La2Ru2GeSi in P4mm, Pb substituting for Si, 1 in 4 by PBEsol -> average DOS within approximately ±0.4 eV of the Fermi level 0.710 states/eV per atom
Cr₃OsS₄ in No. 2 by TASK -> average DOS within approximately ±0.4 eV of the Fermi level 0.464 states/eV per atom
TiCrN₂ in No. 164 by PBEsol (remark: not the ground state) -> average DOS within approximately ±0.4 eV of the Fermi level 0.628 states/eV per atom, degree of spin polarisation around EF 35.47 %, largest local spin magnetic moment μ_spin 2.063 Bohr magnetons
Sc₆P₃Sb₂Bi in No. 12 by rMS-RPBEl -> average DOS within approximately ±0.4 eV of the Fermi level 0.263 states/eV per atom
Nb₃WMo₂ in No. 65, neutral V_Nb (next to 6 Mo and 2 Nb), 24-atom supercell by HSE06 -> average DOS within approximately ±0.4 eV of the Fermi level 0.675 states/eV per atom
NbMnRh₆ in No. 123, neutral Rh_Mn, 32-atom supercell by SOGGA -> average DOS within approximately ±0.4 eV of the Fermi level 1.009 states/eV per atom, degree of spin polarisation around EF 14.50 %, net spin magnetic moment per cell 10.51 Bohr magnetons, largest local spin magnetic moment μ_spin 3.401 Bohr magnetons
Pt₂Ni₂Cu₂Al₉ in No. 156 by PBEsol -> average DOS within approximately ±0.4 eV of the Fermi level 0.219 states/eV per atom
trirutile WV₂O₆, N_O (site 2 of 2), 8.33% N doping by LDA -> average DOS within approximately ±0.4 eV of the Fermi level 0.574 states/eV per atom, degree of spin polarisation around EF 55.38 %, net spin magnetic moment per cell 6.942 Bohr magnetons, largest local spin magnetic moment μ_spin 1.587 Bohr magnetons
Nb₄AlC₂P in No. 187, Hg_Al, substituted fraction x = 1/4 by PBEsol -> average DOS within approximately ±0.4 eV of the Fermi level 0.383 states/eV per atom
ZrMoSi₄C₆ in No. 25, neutral C_Si (site 3 of 4), 48-atom supercell by r2SCAN -> average DOS within approximately ±0.4 eV of the Fermi level 0.198 states/eV per atom
CaIrO₄ in No. 14, Pt_Ir, substituted fraction x = 1/4 by BEEF-vdW -> average DOS within approximately ±0.4 eV of the Fermi level 0.646 states/eV per atom, degree of spin polarisation around EF 14.19 %, net spin magnetic moment per cell 3.498 Bohr magnetons, largest local spin magnetic moment μ_spin 0.901 Bohr magnetons
BaRh₃Ge₂ in No. 74, neutral V_Ge, 36-atom supercell by HISS -> average DOS within approximately ±0.4 eV of the Fermi level 0.321 states/eV per atom
HfTiNbSi₆ in No. 8 by HSE03 -> average DOS within approximately ±0.4 eV of the Fermi level 0.458 states/eV per atom
Pd₃Au in No. 139, neutral Au_Pd (site 1 of 2), 32-atom supercell by HSE06 -> average DOS within approximately ±0.4 eV of the Fermi level 0.948 states/eV per atom
Mg2Pt9Sb in P4/mmm, Cd substituting for Mg, 1 in 8 by optPBE-vdW -> average DOS within approximately ±0.4 eV of the Fermi level 0.665 states/eV per atom
Co₅Al₂Ga₄ in No. 44 by PBEsol -> average DOS within approximately ±0.4 eV of the Fermi level 0.506 states/eV per atom, enthalpy of mixing ΔH_mix from the Immm end members Co₅Ga₆ and Co₅Al₆ -8.405 meV atom⁻¹